Computed values

With DFT (PBE), we obtain for Cd2SnGeO6 (R3) (on the lattice of Zn2SnGeO6) an electron effective mass m* of 0.22 m_e.

Calculations on ZrSi2O6 (C222, No. 21) (at 6 GPa) with r2SCAN meta-GGA yield an electron effective mass m* of 0.60 m_e.

With r2SCAN meta-GGA, we obtain for MgZnHf2O6 (R3, No. 146) (-2.4% biaxial strain in the (0001) plane) an electron effective mass m* of 1.58 m_e.

Calculations on K4AgAuBiSb (Cm) with DFT (PBEsol) yield an electron effective mass m* of 0.34 m_e.

With revTPSS, we obtain for a sheet of WMoTe4 (+2.4% biaxial strain in its plane) an electron effective mass m* of 0.37 m_e.

Calculations on In2Ga3AlN6 (Cm, No. 8) (+3% biaxial strain in the (001) plane) with DFT (PBEsol) yield an electron effective mass m* of 0.11 m_e.

With GLLB-SC, we obtain for TiHfO4 (Cmmm, No. 65) (-1.6% biaxial strain in the (001) plane) (remark: doubtful) an electron effective mass m* of 1.24 m_e.

Calculations on Ga3AlAs4 (R3m, No. 160) (+4.5% uniaxial strain along [1-100]) with DFT (PBEsol) (remark: doubtful: the gap is so narrow that the bands may be inverted) yield an electron effective mass m* of 0.03 m_e.